Computed values

Q: What does DFT-r2SCAN give for a neutral vacant Bi site in Bi₆Cr₂O₁₅ (space group Ccc2, no. 37) (site 8d at 0.18 0.43 1, Bi-rich)?
A: The ΔEf is 5.77 eV.

Task: estimate the DFT-r2SCAN result for a neutral vacant Ba site in B₆Ba₂CaO₁₂ (space group R3̄, no. 148) (Ba-rich).
Answer: ΔEf 11.79 eV

Task: estimate the DFT-r2SCAN result for a neutral H vacancy in ZrNiH3 (space group Cmcm) (site 8f at 0 0.31 0.5, H-rich).
Answer: ΔEf 0.60 eV

Task: estimate the DFT-r2SCAN result for a neutral vacant Ge site in C₂GaGeMn₄ (space group P6̄m2, no. 187) (Ge-rich).
Answer: ΔEf 0.75 eV

Task: estimate the DFT-r2SCAN result for a neutral vacant Mn site in Ag₃MnPd₁₂ (space group P4/mmm, no. 123) (Mn-rich).
Answer: ΔEf 2.81 eV

Task: estimate the r2SCAN+U result for a neutral vacant La site in perovskite LaNiO₃ (space group R3̄c, no. 167) (La-rich).
Answer: ΔEf 12.42 eV

Task: estimate the DFT-r2SCAN result for a neutral vacant Ni site in C₈N₈Ni₂W (space group I4/mcm, no. 140) (Ni-rich).
Answer: ΔEf 5.00 eV

Task: estimate the r2SCAN+U result for a neutral P vacancy in CaFe3O(PO4)3 (space group P21/m) (site 2e at 0.68 0.25 0.11, P-rich).
Answer: ΔEf 11.98 eV

Task: estimate the r2SCAN+U result for a neutral vacant O site in CoO₆Sr₂Te (space group P2₁/c, no. 14) (site 4e at 0.2 0.01 0.26, O-rich).
Answer: ΔEf 3.64 eV

Task: estimate the DFT-r2SCAN result for a neutral Zn vacancy in Zr6Cu7Zn16 (space group Fm-3m) (site 32f at 0.12 0.12 0.12, Zn-rich) (remark: ends as Cu on Zn's site beside a vacancy of Cu).
Answer: ΔEf 1.18 eV

Q: What does r2SCAN+U give for a neutral vacant Fe site in BaFe₄O₇ (space group P6₃/m, no. 176) (site 4e at 0 0 0.12, Fe-rich)?
A: The ΔEf is 6.84 eV.

Task: estimate the DFT-r2SCAN result for a neutral vacant Si site in Ni₂SiZn₃ (space group Fd3̄m, no. 227) (Si-rich).
Answer: ΔEf 1.83 eV

Task: estimate the r2SCAN+rVV10 result for a neutral vacant Sb site in AsGa₄Sb₃ (space group P4̄3m, no. 215) (Sb-rich).
Answer: ΔEf 3.14 eV

Task: estimate the DFT-r2SCAN result for a neutral vacant O site in O₇P₂Pt (space group P2₁/c, no. 14) (site 4e at 0.28 0.6 0.6, O-rich).
Answer: ΔEf 3.23 eV

Task: estimate the DFT-r2SCAN result for a neutral vacant Ba site in BaLa₂MnS₅ (space group I4/mcm, no. 140) (Ba-rich).
Answer: ΔEf 6.97 eV

Task: estimate the DFT-r2SCAN result for a neutral vacant Si site in O₇Si₂Y₂ (space group P2₁/m, no. 11) (site 2e at 0.71 0.25 0.13, Si-rich).
Answer: ΔEf 12.41 eV